Calculated properties

Compound; Symmetry; Case; Theory; Remark; Result
α-quartz silicon dioxide; P3_221; Sn–C defect pair (Sn_Si–C_O), charge -1, spin 1/2, about C1 symmetry, nucleus: O with 1 Si at 1.58 Å and 1 Sn at 1.96 Å, 3.31 Å from the atom with the most spin; r2SCAN on HSE06 geometries; -; "quadrupole coupling eQVzz/h of ¹⁷O -4.53 MHz; net spin on the atom (in its Voronoi cell) 0.014 electrons"
IGZO; P2/m; N replacing O (N_O), Ga and Zn ordered in rows, charge 0, spin 1/2, on the O site with 2 Ga and 2 Zn at a mean 2.03 Å, about Cs symmetry, nucleus: O with 1 Zn at 2.00 Å and 3 In at 2.15 to 2.16 Å, 2.93 Å from the atom with the most spin; r2SCAN on HSE06 geometries; -; "quadrupole coupling eQVzz/h of ¹⁷O 0.46 MHz; net spin on the atom (in its Voronoi cell) 0.025 electrons"
monoclinic hafnia; P2_1/c; interstitial Hf (Hf_i), charge -1, spin 1/2, about C1 symmetry, nucleus: O with 5 Hf at 2.12 to 2.30 Å, 2.19 Å from the atom with the most spin; r2SCAN on HSE06 geometries; -; "quadrupole coupling eQVzz/h of ¹⁷O 1.58 MHz; net spin on the atom (in its Voronoi cell) 0.007 electrons"
monoclinic zirconium dioxide; P2_1/c; interstitial O (O_i), charge -1, spin 1/2, about C1 symmetry, nucleus: O with 2 O at 2.04 to 2.32 Å and 3 Zr at 2.11 to 2.36 Å, part of the defect and with the most spin; r2SCAN on HSE06 geometries; this charge is never the stable one; "quadrupole coupling eQVzz/h of ¹⁷O -8.05 MHz; net spin on the atom (in its Voronoi cell) 0.574 electrons"
alpha-aluminum oxide; R-3c; As replacing Al (As_Al), charge -3, spin 1/2, about C1 symmetry, nucleus: O with 4 Al at 1.83 to 2.00 Å, 2.89 Å from the atom with the most spin; r2SCAN on HSE06 geometries; this charge is never the stable one; "quadrupole coupling eQVzz/h of ¹⁷O 2.10 MHz; net spin on the atom (in its Voronoi cell) 0.066 electrons"
wurtzite zinc(II) oxide; P6_3mc; vacancy–Cu defect pair (Vac_Zn–Cu_Zn), charge 0, spin 3/2, about C1 symmetry, nucleus: O with 1 Cu at 1.94 Å and 3 Zn at 1.94 to 2.01 Å, 1.94 Å from the atom with the most spin; hybrid DFT (HSE06); "sensitive to the k-mesh; the sign means little, as η is near 1"; "quadrupole coupling eQVzz/h of ¹⁷O 0.93 MHz; field-gradient asymmetry η 0.91"